compound, symmetry, case, method, remark, result
GeSb2Te4, R3m, "Ti substituting for Ge, 1 in 7", hybrid DFT (HSE06), doubtful: it includes the strain energy of another functional's geometry, substitution energy -0.94 eV
LiSb₃O₄Cl₂(110) surface, "Amm2, No. 38", film 7.5 angstroms in thickness, hybrid DFT (HSE06), -, mean distance to the nearest neighbour 2.061 Å; distance between the film's outermost nuclei 8.570 Å; shortest distance between two atoms 1.867 Å
Ti₃Zn₂O(001) surface, "P4₁32, No. 213", film 8.4 angstroms in thickness, hybrid DFT (HSE06), doubtful: it includes the strain energy of another functional's geometry, surface energy 2.01 J/m²
Pb₂HfSnO₆, "R3, No. 146", "substitutional Ga impurity at the Pb site (Ga_Pb) (site 1 of 2), substituted fraction x = 1/6", DFT (r2SCAN), -, lattice constant a 5.797 Å; lattice constant c 14.27 Å; mean distance from the doped site to its 6 nearest neighbours 2.491 Å; change in volume per atom -0.130 %
Nb₂PdSi₂, "P4/mbm, No. 127", -, vdW-DF2, -, density of states within about 0.2 eV of the Fermi level 0.571 states/eV per atom
Pb₆S₅, "C2/m, No. 12", -, hybrid DFT (HSE06), doubtful: it includes the strain energy of another functional's geometry, formation energy -0.41 eV per atom
Ga₂Al₃As₅(010) surface, "Cm, No. 8", film 8.0 angstroms in thickness, DFT (PBEsol), -, computed band gap 1.00 eV
Nb₂Sn₃(001) surface, "Cmce, No. 64", film 10.6 angstroms in thickness, HISS, doubtful: it includes the strain energy of another functional's geometry, surface energy 1.55 J/m²